gaseous Si(iBu)F2, name: difluoro(isobutyl)silicon by G0W0@ωB97X-D3(BJ)//ωB97X-D3(BJ) (remark: not checked against measurements) => binding energy of occupied level 1 (counted from the highest, with levels of like energy grouped) 8.8 eV, binding energy of occupied level 2 (counted from the highest, with levels of like energy grouped) 11.7 eV, binding energy of occupied level 3 (counted from the highest, with levels of like energy grouped) 12.3 eV, binding energy of occupied level 4 (counted from the highest, with levels of like energy grouped) 13.2 eV, binding energy of occupied level 5 (counted from the highest, with levels of like energy grouped) 13.5 eV, binding energy of occupied level 6 (counted from the highest, with levels of like energy grouped) 13.6 eV
non-crystalline In–Ga–Zn oxide with [In]:[Ga]:[Zn] = 2:1:2, O atom (bonded to 2 In and 2 Ga; 3.70 Å from the defect) at an O vacancy holding one H (charge +1; as H on metal; the missing O was bonded to 2 In and 1 Ga; nearest metals In at 2.0 Å, Ga at 2.0 Å, In at 2.1 Å, Ga at 3.2 Å and Zn at 3.6 Å) by LAK on r²SCAN geometries (remark: such values missed their lab check; a learned potential made the glass; includes a lasting rearrangement of the glass) => quadrupole coupling C_Q of ¹⁷O 3.53 MHz
Ge(100)-p(2×2) (clean, buckled dimers), surface Ge atom (bonded to 3 Ge, and to N of the adsorbate; 0.7 Å below the adsorbate-free surface's top heavy atom; one of 2 alike) beside the adsorbed product of the step N2H4 → NHNH2* + H* (N2H4 dissociates at a bond to H), 0.78 nm⁻² coverage by HSE06 ΔSCF on r²SCAN+rVV10 geometries (remark: a 3p hole stands in for the 3d one; the product may have lower forms) => core-level Ge 3d5/2 binding energy (from the vacuum level of the adsorbate-free surface, calibrated to one measured line) 34.28 eV, core-level Ge 3d5/2 binding-energy shift (relative to the substrate's own line) 0.46 eV
zinc-blende GaAs (F-43m), Sn on Ga's site next to interstitial H, charge +1, spin 1/2, about C3v symmetry, nucleus: Ga with 4 As at 2.45 to 2.47 Å, 6.91 Å from the atom with the most spin, mean of 3 alike by DD-PBE0 on HSE06 geometries (remark: this charge is never the stable one; the isotropic part lacks core polarization) => isotropic ⁶⁹Ga hyperfine coupling a 13.3 MHz, axial ⁶⁹Ga hyperfine coupling b (A∥ = a + 2b) 0.53 MHz
amorphous Ga-Zn oxide (Ga:Zn = 1:2), Zn atom (bonded to 4 O; to 5 O without the defect; 3.59 Å from the defect) at an O vacancy holding two H (charge 0; as two H on metals; the missing O was bonded to 1 Ga and 3 Zn; nearest metals Ga at 1.7 Å, Zn at 2.2 Å, Zn at 2.4 Å, Zn at 2.5 Å and Zn at 3.3 Å) by LAK on r²SCAN geometries (remark: such values missed their lab check; a learned potential made the glass; includes a lasting rearrangement of the glass) => quadrupole coupling C_Q of ⁶⁷Zn -19.1 MHz
PtAl (P213), free-standing 4.88 nm thick (100) film, 40 atomic layers, both faces Al/Pt-terminated and cut 0.92 Å above the next Al/Pt layer, 300 K, current along the less conductive in-plane <100> axis by DFT (r2SCAN) (remark: not checked against measurements) => ballistic conductance per width 10.0 G₀/nm, ballistic conductance per cross-sectional area 0.160 ×10¹⁵ S/m², ratio to the bulk's ballistic conductance per area 0.789, ratio to the bulk's conductivity (at the same constant relaxation time) 0.752
monoclinic O₂Zr, hafnium-for-zirconium substitution next to a fluorine-for-oxygen substitution (HfZr–FO), charge +1, on the O site with 3 Zr at 2.05 to 2.16 Å, atom: Hf with 6 O at 2.04 to 2.22 Å and 1 F at 2.15 Å, part of the defect by r²SCAN ΔSCF (remark: such values missed their lab check, which had only other elements; the frozen core may make Hf's shifts 10 to 20% too large) => core-level Hf 4f binding-energy shift (relative to Hf on Zr's site at charge 0) 0.39 eV, initial-state part of the Hf 4f shift (relative to Hf on Zr's site at charge 0) 0.35 eV, final-state (screening) part of the Hf 4f shift (relative to Hf on Zr's site at charge 0) 0.04 eV
amorphous InGaZnO₄ with a surface OH density of 6.9 nm⁻², band of the bend of OH bonded to In and Zn (the higher in wavenumber of 2 such; one mode per cell) at the reacting site before the step O-H* + O-SiH2(NHtBu)* → (O)2SiH2* + tBuNH2 (earlier: SiH2(NHtBu)2 binds at O-H and loses NHtBu as tBuNH2), cell covering 1.2 square nanometres by r²SCAN+rVV10 (remark: not checked against measurements; one small patch, and a learned potential made the glass) => infrared intensity (per cell, field normal to the surface) 0.9 km/mol
an extra Ar atom in amorphous MoN, mean over cells, no tunneling by RPBE + harmonic transition-state theory on rescaled r²SCAN geometries and vibrations (remark: not checked against measurements; the glass itself settled at a site, which makes this unsure; a saddle's energy may be too low, if the glass itself settled; a most stable site has a host atom moved to another place, and a lower one may have been missed; leaves out a cell with no converged saddle; for H in metallic glasses such barriers are mostly above the measured ones; a learned potential made the glass; may be off by several orders of magnitude) => log10 of the diffusivity in m²/s (25 °C) -86.9, log10 of the diffusivity in m²/s (100 °C) -71.0, log10 of the diffusivity in m²/s (400 °C) -42.9
aqueous conversion of [Cr(C6H5O7)(OH)(H2O)2]⁻ (octahedral, quartet, ligand bound by 1 alcohol O and 2 carboxyl O, protonated at carboxyl O) to [Cr(C6H4O7)(H2O)3]⁻ (octahedral, quartet, ligand bound by 1 alcohol O and 2 carboxyl O), balanced by liquid water; ligand, in any protonation state: citrate by LC-ωPBE-D3(BJ)/SMD//B3LYP-D4 with no outer waters (remark: not checked against measurements) => standard Gibbs energy change at 25 °C 19.7 kJ/mol
Si diffusion along the Σ3 (112)[1-10] symmetric tilt grain boundary in fcc Cu by RPBE (remark: the same calculation in r2SCAN missed its lab check) => energy of the substitutional Si above the most stable state of Si there 0.00 eV, energy of the pair of substitutional Si and a vacancy on Cu sites above the most stable state of Si there 0.56 eV, energy of the Si interstitial or interstitialcy above the most stable state of Si there 0.86 eV
GaF₃(011̄2) at its fivefold site, ligand transfer F* + SiHCl(CH3)2 → H* + SiFCl(CH3)2, which hands H to a top Ga atom (originally bonded to 5 F), simulation cell with a 2.01 nm² cross-section parallel to the surface by RPBE//r²SCAN+rVV10 (remark: r2SCAN+rVV10 missed its lab check on barriers; a lower path may exist) => activation barrier (from the adsorbed state) 1.42 eV, transition-state energy (relative to the separated reactants) 1.30 eV, reverse barrier (from the adsorbed products) 0.80 eV
a-In-Ga-O (cation ratio In:Ga = 1:5), Ga atom (neighbours O at 1.85, 1.89, 2.00 and 2.04 Å; H at 1.60 Å; nearest metal Ga at 2.92 Å; 1.6 Å from the defect) at an O vacancy with one H 4.1 Å away (charge +1; as H on metal; the missing O was bonded to 3 Ga; the metals nearest to the vacant site are Ga at 2.2 Å, Ga at 2.6 Å, Ga at 2.9 Å, Ga at 3.1 Å and Ga at 3.1 Å) by DFT (r2SCAN) (remark: not checked against measurements; a learned potential made the glass; without the cell's charged background, about 0.2 eV higher per unit of positive charge; with the core hole its sign may differ) => initial-state Ga 1s binding-energy shift (relative to its element's mean in the defect-free film) -0.17 eV, initial-state Ga 1s binding-energy shift (relative to the same atom without the defect) -0.65 eV
wurtzite-structure AlN containing 12.5 at.% zinc and 12.5 at.% tin relative to total cations, unstressed, one Al₃₆Zn₆Sn₆N₄₈ SQS, +P to −P along the lowest unconstrained path located, 48 f.u. switched by r²SCAN+rVV10 (remark: not checked against measurements) => switching barrier 87.6 meV per formula unit
c-Si, substitutional tellurium next to substitutional tellurium (TeSi–TeSi), lowest-energy configuration for each charge state by DD-r²SCAN => relaxation volume (charge +1, Fermi level at the valence band top) 25.0 Å³, relaxation volume (charge +1, Fermi level at the conduction band bottom) 22.3 Å³, slope of the formation energy with tensile biaxial strain in the (001) plane (charge +1, Fermi level at the valence band top) -196 meV/%, slope of the formation energy with tensile strain under uniaxial stress along [110] (charge +1, Fermi level at the valence band top, minimum over orientations) -107 meV/%, slope of the formation energy with tensile strain under uniaxial stress along [110] (charge +1, Fermi level at the valence band top, maximum over orientations) -76 meV/%
cubic Al (Fm3̄m), nickel diffusion by exchange with a vacancy, replacing aluminum, with an aluminum-site vacancy as its partner by optB86b-vdW on r²SCAN geometries (remark: not checked against measurements) => migration barrier (in all three dimensions) 0.80 eV, top of the highest hop in which the guest moves (above the lowest guest-vacancy pair) 0.80 eV, solute-vacancy binding energy (positive if they attract) -0.06 eV
(101)-oriented alpha-cristobalite SiO₂ with 4.9 Q3 Si-OH surface sites per nm², band of the symmetric Ru-C stretch of CH bonded to two C and Ru (mixed with the skeletal bend at Ru bonded to seven C and O; one mode per cell) at the reacting site before the step O-Ru(C5H5)(CO)2* + H2O → O-Ru(OH)(CO)2* + CpH (earlier: RuCpEt(CO)2 binds at O-H and loses Et as C2H6), cell covering 1.6 square nanometres by r²SCAN+rVV10 (remark: not checked against measurements; less sure, as it couples to atoms that were held) => infrared intensity (per cell, field normal to the surface) 2.7 km/mol
HfZrO4 (Pc), Ta on Hf's site next to interstitial H, net spin 0 μB at charge -2 and 1 μB at charge -3 by hybrid DFT (HSE06) (remark: such energies were too low in their lab check) => vertical photoionization energy (electron release from charge -3) 1.26 eV
CH₃ on the Al/Ni-terminated (110) facet of NiAl after preadsorption of 3.7 Cp rings per nm², 1.64 nm² of surface per periodic cell by rev-vdW-DF2 => net Bader charge on the adsorbate -0.69 e, work function change on adsorption 0.01 eV, highest harmonic wavenumber of the adsorbate 3008 cm-1
O-site N with added H close to the a-HfO₂/a-In₂O₃ interface, 2.3 Å from interface 1 on the amorphous In₂O₃ side by DFT (r2SCAN) (remark: one site in one model; includes a wider rearrangement of the stack; the passivant doesn't stay bonded at the defect; its depth differs with its charge; not checked against measurements) => binding energy (positive if bound) relative to a free H atom (charge +5 before and after) 3.40 eV, binding energy (positive if bound) relative to a free H atom (charge +1 before and after) 4.01 eV, binding energy (positive if bound) relative to a free H atom (Fermi level at the VBM of amorphous In2O3) 4.96 eV, binding energy (positive if bound) relative to a free H atom (Fermi level at mid-gap of amorphous In2O3) 4.39 eV, binding energy (positive if bound) relative to a free H atom (Fermi level at the CBM of amorphous In2O3) 4.10 eV
hydroxylated anatase TiO2(001), with 4.7 terminal OH per nm², N atom (bonded to 2 C and Hf; one of 2 alike) of intact adsorbed Hf(NMe2)4, coverage 0.78 per nm² by HSE06 ΔSCF on r²SCAN+rVV10 geometries (remark: its lab check passed, but had no case like this; the real surface's full reconstruction is left out; at best metastable, as a reacted form is lower) => core-level N 1s binding energy (from the vacuum level of the adsorbate-free surface, calibrated to one measured line) 402.95 eV
hexagonal GaN, vacant nitrogen site next to an indium-for-gallium substitution (VN–InGa), charge 0, spin 1/2, about Cs symmetry, nucleus: N with 4 Ga at 1.94 to 1.95 Å, 5.05 Å from the atom with the most spin, mean of 2 alike by hybrid DFT (HSE06) => isotropic ¹⁴N hyperfine coupling a 21.1 MHz, axial ¹⁴N hyperfine coupling b (A∥ = a + 2b) 1.88 MHz, quadrupole coupling eQVzz/h of ¹⁴N 0.19 MHz, field-gradient asymmetry η 0.27, net spin on the atom (in its Voronoi cell) 0.043 electrons, net s spin on the atom (in its PAW sphere) 0.007 electrons
hydroxylated monoclinic HfO2(001), with 7.6 bridging OH per nm², surface Hf atom (bonded to 6 O, and to F of the adsorbate; 1.1 Å below the adsorbate-free surface's top heavy atom) beside intact adsorbed MoF6, coverage 0.95 per nm² by r²SCAN+rVV10 (remark: at best metastable, as a reacted form is lower) => shortest bond length Hf-O 2.04 Å, longest bond length Hf-O 2.23 Å, bond length Hf-F (to the adsorbate) 2.16 Å
hydroxylated wurtzite ZnO(0001) (5.6 bridging OH/nm²), surface Zn atom (bonded to 3 O, and to O of the adsorbate; 1.2 Å below the adsorbate-free surface's top heavy atom) beside reacted H2O2 (split into HO2 (on Zn) and H (on O)), 0.92 nm⁻² coverage by PBEsol ΔSCF on r²SCAN+rVV10 geometries (remark: the slab has an unscreened polarization field; the slab's own field lowers the top's lines by roughly 0.2 eV against the substrate's; other products may be lower) => core-level Zn 2p3/2 binding-energy shift (relative to the substrate's own line) 0.06 eV